Task: estimate the rev-vdW-DF2//r2SCAN+rVV10 result for the reaction Al* + 3 F* + 2 C2H6(g) → Al vacancy + AlF(C2H5)2(g) + 2 HF(g) at a top Al atom (originally bonded to 5 F) on α-AlF3(01-12) (CN = 5 site) (1.92 nm² surface cell) (remark: r2SCAN+rVV10 missed its lab check on which materials etch).
Answer: overall reaction energy per atom removed 8.57 eV

Task: estimate the r2SCAN result for an In atom (bonded to 6 O; 3.75 Å from the defect) at an O vacancy holding one H (charge +1; as H on metal; the missing O was bonded to 1 In and 2 Zn; nearest metals Zn at 1.5 Å, Zn at 1.6 Å, In at 2.5 Å, Ga at 2.9 Å and Zn at 3.4 Å) in amorphous InGaZnO4 of low density (5.53 g/cm³) (remark: not checked against measurements; a learned potential made the glass; without the cell's charged background, about 0.2 eV higher per unit of positive charge; with the core hole its sign may differ).
Answer: initial-state In 1s binding-energy shift (relative to its element's mean in the defect-free film) 0.38 eV and initial-state In 1s binding-energy shift (relative to the same atom without the defect) 0.19 eV

Task: estimate the rev-vdW-DF2 result for CH2CHO on Ru(0001).
Answer: net Bader charge on the adsorbate -0.59 e, work function change on adsorption (one adsorbate per 1.02 nm²) -0.45 eV and highest harmonic wavenumber of the adsorbate 3047 cm-1

Q: What does r2SCAN give for an O atom (bonded to 3 Ga; 3.39 Å from the defect) at interstitial H (charge -1; as a hydroxyl; nearest metals Ga at 2.4 Å, In at 2.6 Å, In at 2.7 Å, In at 3.2 Å and In at 3.2 Å) in amorphous multicomponent oxide with In, Ga and Zn cations in a mole ratio of 2:2:1 (remark: such values missed their lab check; a learned potential made the glass; metals trap two of the electrons, and in HSE06 such forms are almost never as stable as charge +1; includes a lasting rearrangement of the glass)?
A: The quadrupole coupling C_Q of ¹⁷O is 5.84 MHz and the field-gradient asymmetry η is 0.32.